Calculated properties

According to HSE06 at r²SCAN's lattice, B on Mg's site next to Sc on Mg's site in MgO (space group Fm-3m) (charge -1, Cs symmetry, local vibrational mode: the only one, mainly a stretch of O-B) (remark: its lab check passed, but had no case like this) has a harmonic wavenumber of 1145 cm-1.
At the r2SCAN level, a Fe substitutional on Hf in hafnium diboride (space group P6/mmm, hexagonal) (remark: not checked against measurements; may not be converged with the cell's size) shows a solution energy (against bulk Fe and bulk Hf) of 3.84 eV.
At the r²SCAN+rVV10 level, a bilayer of SnSSe (S-Sn-Se from the bottom) sliding from AbC AcB to AbC BaC stacking (sites lettered from the bottom, anions in capitals) shows a lattice constant (fixed at the lone layer's) of 3.736 Å.
At the r2SCAN level, PtAl2 (space group Fm-3m) (fluorite-type structure, in tension along [211], other stresses relaxed) (remark: past the first instability in r2SCAN) shows a shortest Al-Al distance (among the unstrained crystal's neighbours, at the highest stress) of 2.83 Å, a longest Al-Al distance (among the unstrained crystal's neighbours, at the highest stress) of 3.33 Å, a shortest Pt-Al distance (among the unstrained crystal's neighbours, at the highest stress) of 2.54 Å and a longest Pt-Al distance (among the unstrained crystal's neighbours, at the highest stress) of 2.63 Å.
At the PBEsol level, Mn substituting for Mo at the coincidence interface of tetragonal MoSi2(110) with O-terminated α-quartz SiO2(0001) (one solute atom per 1.59 nm², matched at 9:7 surface cells, rotated by 19°, SiO2 strained by 4.4% and 4%) (remark: the same calculation in r2SCAN missed its lab check; an idealized interface, with no sites tried inside the SiO2; the partner has distorted; the conductor would break within itself first; the fracture surfaces are metastable; the bare oxygen-rich face may have a lower form) shows a Rice-Wang change in the work of separation per solute atom (negative if embrittling) (solute on the MoSi2 fracture surface) of -0.32 eV.
At the r2SCAN level, the antiphase boundary on (2 3 1) with displacement vector 1/2[1 -1 1] in CsCl-type ScAl shows an excess volume per area of 0.28 Å, a shortest Al-Al distance of 2.66 Å, a shortest Al-Sc distance of 2.86 Å and a shortest Sc-Sc distance of 3.13 Å.
At the RPBE level, Mn diffusion along the coincidence interface of Cu(111) with Ti(0001) (matched at 4:3 surface cells, rotated by 30°, Ti strained by -0.6% and -0.6%) (remark: the same calculation in r2SCAN missed its lab check; an idealized interface) shows a segregation energy from its most stable site in bulk Cu (negative if bound) of -0.06 eV.
According to r²SCAN+rVV10, the ligand transfer F* + SiCl3(CH3) → Cl* + SiFCl2(CH3), which hands Cl to a top Hf atom (originally bonded to 6 F) on amorphous HfF4 model (periodic surface cell, 1.39 nm² in area) (remark: one site of one small amorphous model) has a zero-point correction to the activation barrier (from the adsorbed state) of 0.00 eV, a zero-point correction to the transition-state energy (relative to the separated reactants) of 0.03 eV, a zero-point correction to the adsorption energy before reaction of 0.03 eV and a zero-point correction to the reaction energy (from the separated reactants to the separated products) of 0.01 eV.